Be2TeSe (I-42d, #122) | AFQMC on cohesion (with the RPA's size correction) | auxiliary-field QMC cohesive energy E_coh 3.76 eV/atom | proportion of the cohesion energy arising from correlation effects 32.2 %
B3 magnesium selenide | AFQMC on cohesion (with the RPA's size correction) | auxiliary-field QMC cohesive energy E_coh 3.59 eV/atom | proportion of the cohesion energy arising from correlation effects 28.5 %; vs lab value: MgSe (phase not stated): cohesive energy = 662 kJ/mol, or 3.43 eV per atom (heats of formation)
α-beryllium sulfate | AFQMC on cohesion (with the RPA's size correction) | auxiliary-field QMC cohesive energy E_coh 4.92 eV/atom | proportion of the cohesion energy arising from correlation effects 38.8 %
silicon nitride imide (Cmc21, #36) | AFQMC on cohesion (with the RPA's size correction) | auxiliary-field QMC cohesive energy E_coh 5.496 eV/atom | proportion of the cohesion energy arising from correlation effects 36 %
LiGe2N3 (Cmc21, #36) | AFQMC on cohesion (with the RPA's size correction) | auxiliary-field QMC cohesive energy E_coh 4.51 eV/atom | proportion of the cohesion energy arising from correlation effects 48 %
CaO (Pm-3m) | AFQMC on cohesion (with the RPA's size correction) | auxiliary-field QMC cohesive energy E_coh 5.00 eV/atom | proportion of the cohesion energy arising from correlation effects 37 %; vs lab value: CaO (Fm-3m): cohesive energy = 253.9 kcal/mol (atomization energy per formula unit)
chalcopyrite zinc silicon nitride | AFQMC on cohesion (with the RPA's size correction) | auxiliary-field QMC cohesive energy E_coh 4.93 eV/atom | proportion of the cohesion energy arising from correlation effects 41 %
defect chalcopyrite mercury thiogallate (I-4, #82) | AFQMC on cohesion (with the RPA's size correction) | auxiliary-field QMC cohesive energy E_coh 3.345 eV/atom | proportion of the cohesion energy arising from correlation effects 44 %